Computed values

r2SCAN meta-GGA gives the O-vacancy pair (O_{N}–Vac_{N}) in wurtzite aluminium nitride [P63mc, No. 186] (lowest-energy configuration for each charge state) (remark: not checked against measurements) a lowest eigenvalue of the elastic dipole tensor in charge state +1, with the Fermi level at the VBM (positive for lattice expansion) of -7.6 eV, a second-largest principal value of the elastic dipole tensor Pij at q = +1 with the Fermi level at the valence band edge (positive sign for expansion) of -4.6 eV and a most positive principal value of the elastic dipole tensor for charge state +1, Fermi level pinned at the VBM (positive for an expansive defect) of 7.5 eV.
HSE06 hybrid DFT gives F on O's site next to F on O's site in HfZrO4 [Pc] (an ordered alloy, in its lowest form at each charge) (remark: not checked against measurements) a lowest eigenvalue of the elastic dipole tensor in charge state -2, with the Fermi level at the VBM (positive for lattice expansion) of -3.8 eV, a second-largest principal value of the elastic dipole tensor Pij at q = -2 with the Fermi level at the valence band edge (positive sign for expansion) of 9.1 eV and a most positive principal value of the elastic dipole tensor for charge state -2, Fermi level pinned at the VBM (positive for an expansive defect) of 18.7 eV.
HSE06 hybrid DFT predicts that interstitial F in hafnium dioxide [Pca21, No. 29] (in the most stable geometry along its diffusion pathway) (remark: not checked against measurements) has a lowest eigenvalue of the elastic dipole tensor in charge state -1, with the Fermi level at the VBM (positive for lattice expansion) of 2.9 eV, a second-largest principal value of the elastic dipole tensor Pij at q = -1 with the Fermi level at the valence band edge (positive sign for expansion) of 7.1 eV and a most positive principal value of the elastic dipole tensor for charge state -1, Fermi level pinned at the VBM (positive for an expansive defect) of 16.5 eV.
HSE06 hybrid DFT predicts that a Tc-for-Zr substitution in monoclinic zirconium oxide [P21/c, No. 14] (lowest-energy configuration for each charge state) (remark: the supercell may bias an open shell's anisotropy; not checked against measurements) has a P_min (q = 0), lowest principal value of the elastic dipole tensor Pij (P > 0 for expansion) of -9.5 eV, a second-largest principal component of the elastic dipole tensor for charge state 0 (positive if the defect expands the lattice) of -2.2 eV and a highest principal component of the elastic dipole tensor, P_max (charge state 0, positive for expansion of the host) of 2.3 eV.